{"formula": "bare, unpassivated (111) Cu2O", "case": "I atom (bonded to Cu of the surface) of reacted SiH2I2 (split into H2ISi (on Cu and O) and I (on Cu)), coverage 0.81 per nm²", "xc": "PBEsol ΔSCF on r2SCAN+rVV10 geometries", "remark": "not checked against measurements; another termination may be more stable; the surface is metastable, as it has a lower form; includes a rearrangement of the slab; other products may be lower", "I 3d5/2 core-level shift (CLS) from the line of I bound to Si in gas-phase SiH2I2 [eV]": -2.22}
{"formula": "Si(100)-2×1 surface saturated with H–Si–Si–NH2 dimers, all oriented the same way within a row", "case": "I atom (in H2ISi; bonded to Si) of reacted SiH2I2 (split into H2ISi (on N) and I (with no bond to the surface)), coverage 0.85 per nm²", "xc": "PBEsol ΔSCF on r2SCAN+rVV10 geometries", "remark": "not checked against measurements; other products may be lower", "I 3d5/2 core-level shift (CLS) from the line of I bound to Si in gas-phase SiH2I2 [eV]": -1.82}
{"formula": "clean (0001) face of Al2O3 in the alpha phase", "case": "I atom (bonded to Ti) of intact adsorbed TiI4, coverage 0.73 per nm²", "xc": "r2SCAN ΔSCF on r2SCAN+rVV10 geometries", "remark": "not checked against measurements; partly dissociated, with a bond stretched by over 18%; at best metastable, as a reacted form is lower; less sure, as electrons probably drifted into a level that the hole pulls down", "core-level I 3d5/2 binding-energy shift (relative to I bonded to Ti in gaseous titanium tetraiodide) [eV]": -2.13, "final-state (screening) part of the I 3d5/2 shift (relative to I bonded to Ti in gaseous titanium tetraiodide) [eV]": -1.13}